formula; symmetry; theory; result
Mn-Co-Ni compound Mn₃CoNi₁₂; P4/mmm; r²SCAN; "3d-projected electron count per Mn site in the occupied bands 5.7; occupied Mn 3d band center relative to the Fermi level -2.60 eV; 3d-projected electron count per Co site in the occupied bands 7.7; occupied Co 3d band center relative to the Fermi level -3.26 eV; 3d-projected electron count per Ni site in the occupied bands 8.8; occupied Ni 3d band center relative to the Fermi level -2.28 eV"
CsHg2TiI8; P-1; r2SCAN+U+rVV10; "5p-projected electron count per Cs site in the occupied bands 6.0; barycentre of the filled part of the Cs 5p band referenced to the valence band edge E_v -7.74 eV; 5d-projected electron count per Hg site in the occupied bands 10; barycentre of the filled part of the Hg 5d band referenced to the valence band edge E_v -6.46 eV; 3d-projected electron count per Ti site in the occupied bands 2.6; barycentre of the filled part of the Ti 3d band referenced to the valence band edge E_v -1.49 eV"
GdAg₆O₈Cl; Fm3̄m; r²SCAN; "3p-projected electron count per Cl site in the occupied bands 5.7; occupied Cl 3p band center relative to the Fermi level -1.74 eV; 2p-projected electron count per O site in the occupied bands 4.9; occupied O 2p band center relative to the Fermi level -3.91 eV"
Cr4Rh7Pt; P-1; r²SCAN; "3d-projected electron count per Cr site in the occupied bands 4.9; occupied Cr 3d band center relative to the Fermi level -2.06 eV; 4d-projected electron count per Rh site in the occupied bands 8.2; occupied Rh 4d band center relative to the Fermi level -2.91 eV; 5d-projected electron count per Pt site in the occupied bands 8.9; occupied Pt 5d band center relative to the Fermi level -3.95 eV"
Ca-Mg-Ga compound CaMg₂Ga₂; C2/m; r²SCAN; "4s-projected electron count per Ga site in the occupied bands 1.3; occupied Ga 4s band center relative to the Fermi level -6.52 eV; 4p-projected electron count per Ga site in the occupied bands 3.2; occupied Ga 4p band center relative to the Fermi level -2.47 eV"
tin vanadium fluoride SnVF₂; C2/m; r2SCAN+U+rVV10; "5s-projected electron count per Sn site in the occupied bands 1.7; occupied Sn 5s band center relative to the Fermi level -6.63 eV; 5p-projected electron count per Sn site in the occupied bands 2.3; occupied Sn 5p band center relative to the Fermi level -2.65 eV; 3d-projected electron count per V site in the occupied bands 3.4; occupied V 3d band center relative to the Fermi level -1.97 eV"
ruthenium molybdenum silicide Ru₂MoSi; P4/mmm; r²SCAN; "4d-projected electron count per Ru site in the occupied bands 7.4; occupied Ru 4d band center relative to the Fermi level -3.01 eV; 4d-projected electron count per Mo site in the occupied bands 5.0; occupied Mo 4d band center relative to the Fermi level -2.67 eV; 3p-projected electron count per Si site in the occupied bands 2.6; occupied Si 3p band center relative to the Fermi level -5.01 eV"
terbium platinum germanide TbPtGe; Pnma; r²SCAN; "4p-projected electron count per Ge site in the occupied bands 3.0; occupied Ge 4p band center relative to the Fermi level -3.26 eV"